1. non-crystalline GeSe (atomic ratio Ge:Se = 37:63): r2SCAN with HSE06's shift (remark: a learned potential made the glass) index of refraction at 1550 nm 2.661
2. non-crystalline AsSeS (atomic ratio As:Se:S = 43:17:40): r2SCAN (remark: a learned potential made the glass) static relative permittivity εr 11.1